DFT results

[HSE06] diamond cubic Si (Fd-3m), As on Si's site next to interstitial F, charge +1, spin 1/2, about Cs symmetry, nucleus: Si with 3 Si at 2.34 to 2.35 Å and 1 As at 2.39 Å, 3.44 Å from the atom with the most spin (remark: this charge is never the stable one; probably depends on the cell's size): spin density integrated over the atom's Voronoi cell = 0.022 electrons, integrated s spin density inside the atomic PAW sphere = 0.002 electrons, spin-up minus spin-down p occupation in the atom's PAW sphere = -0.001 electrons, d-orbital spin population in the atom's PAW sphere = 0.002 electrons